Calculated properties

Formula, System, Theory, Alloy formation energy referenced to the corresponding Pt3S2Se4 and Pt3S2Te4 sheets [meV/atom]
Pt3S2Te3Se, two-dimensional crystal, r2SCAN meta-GGA, 8.524